Computed values

r2SCAN+rVV10 run on HfSe in R-3m, no spin finished: ρ = 8.71 g/cm3, E_coh per atom = 5.63 eV/atom, DOS at EF = 0.762 per eV per atom
r2SCAN+rVV10 run on monoclinic Pb2O3 (lead sesquioxide) in P21/c finished: ρ = 10.01 g/cm3, E_coh per atom = 4.10 eV/atom [measured: density = 10.05 g/cm³ (298 K)]
r2SCAN+U+rVV10 run on Pb9Ti5O28 in P-1 finished: ρ = 8.19 g/cm3, E_compound − E_competing phases = 22 meV per atom
DFT (r2SCAN) run on orthorhombic Pt2BeSi in Pmn21 finished: ρ = 13.06 g/cm3, E_compound − E_competing phases = 75 meV per atom, E_coh per atom = 5.63 eV/atom, DOS at EF = 0.35 per eV per atom